DFT results

compound  symmetry  method  result
TaSc$_3$H$_8$  I4/mmm  DFT (r2SCAN)  shear modulus of elasticity 72 GPa; E-modulus 181 GPa
Mg$_3$Sr$_2$H$_{10}$  C2/m  hybrid DFT (HSE06)  theoretical minimum direct band gap 4.16 eV